Computed values

r2SCANh run on monoclinic Ba3HfO15Ta4 (space group Pc) finished: net moment = 0.00 μB per atom